Simulation summary

the gas-phase reaction Al(CH3)3 + SiH3OSiOSiH3 → Al(Si(CH3)(OSiH3)2)(CH3)2, second reactant: a molecular model of a twofold Si, which is a silylene; surface modeled: silica by ωB97X-D3(BJ) (remark: the new group bends back onto the metal, which a surface may not allow) => Hirshfeld charge on the Al in the product 0.41 e, Hirshfeld charge on the Si at the reaction site in the product 0.34 e
gas-phase reaction Al(CH3CH(CH3)O)(CH3)2 + cyclo[OSiH2OSiH2OSiH2] → Al(OSiH2OSiH2OSiH2OCH(CH3)2)(CH3)2, second reactant: a molecular model of a siloxane ring of three Si; surface modeled: silica by ωB97X-D3(BJ) (remark: the new group bends back onto the metal, which a surface may not allow; the bond is only partly broken in the product) => Hirshfeld charge on the Al in the product 0.48 e, Hirshfeld charge on the Si at the reaction site in the product 0.49 e